Calculated properties

[r2SCAN] Zr2CuGa3 in Cm: volume = 17 Å³ per atom
[r²SCAN+rVV10] orthorhombic InSi2P in No. 31: volume = 22 Å³ per atom
[r²SCAN+rVV10] orthorhombic Mo2C8O2NCl4 in No. 38: volume = 14 Å³ per atom
[r2SCAN] La3Cu3Bi2Sb2 in I213: volume = 25 Å³ per atom